First-principles data

r2SCAN ΔSCF on r2SCAN+rVV10 geometries gives a surface Pd atom (bonded to H and 9 Pd, and to As of the adsorbate; 0.1 Å above the adsorbate-free surface's top heavy atom) beside reacted AsH3 (split into As (on Pd) and 3 × H (on Pd)) on clean Pd(111) surface (coverage 0.95 per nm²) (remark: its lab check passed, but had no case like this; other products may be lower) a Pd 3d5/2 binding energy (referenced to the Fermi level, calibrated to one measured line) of 335.93 eV, a palladium 3d5/2 core-electron binding energy shift (ΔCEBE) from the same level in the substrate of 0.85 eV, an initial-state contribution to the Pd 3d5/2 core-level shift relative to the substrate peak of 0.42 eV and a final-state (screening) contribution to the Pd 3d5/2 binding energy shift from the substrate line of 0.43 eV.